PBEsol predicts that USnTe (P4/nmm) has a ρ of 10.32 g/cm3 and a density of states at the Fermi level of 2.31 per eV per atom. Experimentally, USnTe (P4/nmm) has a density of 9.7 g/cm³ (tetragonal, calculated from X-ray cell).